HSE06 hybrid DFT predicts that Cr(C) in diamond (carbon) (net spin 2 μB at charge 0 and 1 μB at charge -1) (remark: such values missed their lab check) has an emission width at 0 K (electron capture at charge 0) of 0.12 eV and an emission width at 0 K (hole capture at charge -1) of 0.12 eV.